baddeleyite-type hafnium oxide, Zr–Zr defect pair (ZrHf–ZrHf), total magnetic moment 0 μB for q = 0 and 1 μB for q = -1
functional: r²SCAN
remark: one charge would lose its carrier to a band; such energies were too low in their lab check
vertical photoionization energy (electron release from charge -1): 0.74 eV

hexagonal lanthanum oxide (space group P-3m1, #164), N atom occupying an O lattice site (NO), total magnetic moment 0 μB for q = +7 and 1 μB for q = +6, metastable configuration at q = +7
functional: HISS
remark: it has rearranged away from the named sites; a lower electronic state was found; one charge is never the lowest (negative U); an unsure charge correction; the host also self-traps holes; such values missed their lab check
vertical photoionization energy (hole release from charge +7): 2.11 eV

bixbyite indium oxide (space group Ia-3, #206), N–H defect pair (N_O–H_i), total magnetic moment 1 μB for q = +3 and 0 μB for q = +2, metastable configuration at q = +3
functional: HSE06
remark: it has rearranged away from the named sites; one charge is never the lowest (negative U); the pair isn't bound at some charges; the host also self-traps holes; such energies were too low in their lab check
vertical photoionization energy (hole release from charge +3): 1.99 eV

C-type yttrium oxide, Si atom occupying an Y lattice site (SiY), Y site, CN = 6 (O), d_avg = 2.28 Å, M = 0 μB (q = -1), 1 μB (q = -2), metastable at q = -2
functional: r²SCAN
remark: it has rearranged away from the named sites; one charge would lose its carrier to a band; such energies were too low in their lab check
vertical photoionization energy (electron release from charge -2): 1.06 eV

ordered Hf0.5Zr0.5O2 (space group Pc, #7), Sc–vacancy defect pair (ScHf–VO), O position, neighbour shell 2 Hf + 1 Zr averaging 2.11 Å, spin moment 1 μB at q = -2, 0 μB at q = -3, metastable at q = -2
functional: r²SCAN
remark: the pair isn't bound at some charges; such energies were too low in their lab check
vertical photoionization energy (electron release from charge -3): 0.99 eV

gallium nitride, S–vacancy defect pair (SN–VN), total magnetic moment 1 μB for q = +1 and 0 μB for q = 0
functional: HSE06
remark: such energies were too low in their lab check
vertical photoionization energy (electron release from charge 0): 1.41 eV
vertical emission energy if radiative (hole capture at charge 0): 1.80 eV
vertical photoionization energy (hole release from charge +1): 3.21 eV